Calculated properties

## monoclinic NiPS3 (C2/m), temperature: 300
r2SCAN+rVV10 results
share of the heat-carrying phonons' scattering that is by four-phonon collisions at 300 K by the Boltzmann equation in r2SCAN: 4.7 %
free path beyond which half of the heat is carried at 300 K by the Boltzmann equation in r2SCAN: 58.2 nm

## tetragonal Hf3Ge (P42/n), (201) facet
DFT (r2SCAN) results
surface energy: 2.10 J/m2

## triclinic HfWO5 (P-1)
r2SCANh results
calculated least direct gap: 4.36 eV
calculated band gap with spin-orbit coupling: 4.15 eV
density: 8.68 g/cm³
energy above competing phases: 34 meV/atom

## tetragonal WPd4 (I4/m)
DFT (r2SCAN) results
net magnetic moment: 0.00 μB/atom

## rhombohedral Cs5Tl3Ni8Cr12O48 (R3), temperature: 300
r2SCAN+U results
share of the heat-carrying phonons' scattering that is by four-phonon collisions at 300 K by the Boltzmann equation in r2SCAN+U: 27.7 %
free path beyond which half of the heat is carried at 300 K by the Boltzmann equation in r2SCAN+U: 2.6 nm

## tetragonal Ni7Be4Zn2Si (P4/mmm)
DFT (r2SCAN) results
phonon-limited resistivity at 300 K: 8.3 μΩ cm

## FeOF (P-6m2)
r2SCAN+U results
shear modulus: 49 GPa
Young's modulus: 132 GPa

## orthorhombic SO2Cl2 (Fdd2)
optB86b-vdW results
formation energy: -0.83 eV/atom